compound & space group & case & experiment & method & remark & magnetization M [μB per atom] \\
\hline
Nb$_4$Mn$_4$Ni$_4$Tl$_3$Ga & P-43m & - & - & WC & not the ground state & 0.5 \\
Ti$_3$Ag$_3$Au & Amm2 & - & - & PBEsol & - & 0.1 \\
NdAlSi2 & P-3m1 & +2.4% biaxial strain in the (0001) plane, other dimensions held & - & BLYP+U+SOC & - & 0.8 \\
Ni$_5$Ag$_3$ & Fmmm & -2.4% axial strain in the [100] direction & - & PBEsol & - & 0.3 \\
ScCo5 & P6/mmm & - & - & r2SCAN & - & 1.3 \\
Fe$_3$Al & Fm-3m & +1.5% axial strain along [110] at fixed cross-section & unstrained Fe3Al (Fm-3m): saturation moment per atom = 1.3 μB & LDA & - & 1.3 \\
Na$_2$VS$_2$F & C2/m & - & - & PBEsol & - & 0.0 \\
YFeB & P4/nmm & (001) in-plane biaxial strain of +2% & - & PBEsol+SOC & doubtful & 0.0 \\
WCo & Pm-3m & - & - & WC & not the ground state & 0.9 \\
PtPd$_2$Ni$_6$ & C2/m & - & - & WC & - & 0.6 \\
TaMnNi$_2$ & P4/mmm & - & - & MS1 & - & 0.5 \\
FeZn$_2$Ag & P4/mmm & - & - & PBEsol+SOC & - & 0.5 \\
Mg$_6$MnAs$_2$ & P-62m & +1.5% axial strain in the [0001] direction & - & HSE06 & - & 0.5 \\
Ba2IrCuO6 & I4/m & +3% biaxial strain in the (100) plane & - & PBEsol & doubtful: a missing or small moment may come from starting with too little spin, or none & 0.0 \\
Mn7Cr & I4/mmm & - & - & PBEsol+SOC & doubtful & 1.0 \\
Ni2CoAl3 & P3m1 & - & - & r²SCAN+rVV10 & - & 0.3 \\